Formula  Symmetry  Case  Functional  Remark  Result
the reaction Ti(CH3)Cp2* → Ti(CH3)(Cp)* + (Cp)* on Si/Ti-terminated C54-TiSi2(131) (axes a < b < c)  -  -  harmonic transition-state theory on r2SCAN+rVV10//rev-vdW-DF2  the same calculation in rev-vdW-DF2 missed its lab check on barriers  log10 of the reverse rate coefficient in s⁻¹ per surface site at 300 °C, for unit coverages of the reacting species -2.4
near-interface H interstitial in the o-HfO$_{2}$(100)/a-SiO$_{2}$ stack  -  6.1 Å into the orthorhombic HfO2 from interface 2, bonded to 1 O at charge +1, bonded to 2 Hf at charge -1, Fermi level at the VBM of orthorhombic HfO2, against H2 molecules  r²SCAN  one site in one model; the H stays a proton, with its electrons on the stack's own atoms; not checked against measurements  E$_{f}$ (q = 0) 2.73 eV
rutile TiO2 with 2 La for Ti and 2 interstitial Li in 8 formula units  -  lowest arrangement found, stress-free, space group P1  HSE06 on r2SCAN+rVV10 geometries  not checked against measurements; the rutile cell is partly reconstructed  calculated E$_{gap}$ 4.62 eV
α-Si$_{3}$N$_{4}$  P31c  manganese at an interstitial site  DD-RSH-CAM  -  minimum Mn–N interatomic distance in charge state -2 2.25 Å; minimum Mn–Si interatomic distance in charge state -3 2.21 Å